DFT results

r²SCAN run on Hf2CrIr [P4/mmm, no. 123] finished: D(E) averaged from about 0.2 eV below to about 0.2 eV above EF = 0.548 states/eV per atom, mean Fermi velocity ⟨vF⟩ = 3.700 10⁵ m/s, spin polarization near the Fermi level = -55.19 %, polycrystalline shear modulus in the Voigt-Reuss-Hill approximation = 69.94 GPa, Young's modulus (Voigt–Reuss–Hill average) = 185.1 GPa, elastic modulus C11 = 226.6 GPa
PBEsol run on SrZnGa2 [Cmcm, no. 63] finished: D(E) averaged from about 0.2 eV below to about 0.2 eV above EF = 0.344 states/eV per atom
r²SCAN run on Sc4Pd2AgIn [R-3m, no. 166], (11-20)-plane biaxial strain: -1% finished: D(E) averaged from about 0.2 eV below to about 0.2 eV above EF = 0.626 states/eV per atom, E_strain = 1.900 meV atom⁻¹, half-trace of the in-plane stress tensor (compression negative) = -1.530 GPa
PBEsol run on Ru3Ir [Immm, no. 71], cell parameters taken from Fe3Ir finished: D(E) averaged from about 0.2 eV below to about 0.2 eV above EF = 1.532 states/eV per atom, mean Fermi velocity ⟨vF⟩ = 3.616 10⁵ m/s
PBEsol run on MgGa2Te4 [I422, no. 97], pressurized to 6 GPa finished: D(E) averaged from about 0.2 eV below to about 0.2 eV above EF = 0.108 states/eV per atom
PBEsol run on TaHf6 [I4/mmm, no. 139] (remark: doubtful) finished: D(E) averaged from about 0.2 eV below to about 0.2 eV above EF = 1.494 states/eV per atom
r²SCAN run on CaYLi2Sn2 [P-3m1, no. 164] finished: D(E) averaged from about 0.2 eV below to about 0.2 eV above EF = 0.419 states/eV per atom
r2SCAN-L run on Sc2SbSe [R-3m, no. 166] finished: D(E) averaged from about 0.2 eV below to about 0.2 eV above EF = 0.512 states/eV per atom, mean Fermi velocity ⟨vF⟩ = 4.659 10⁵ m/s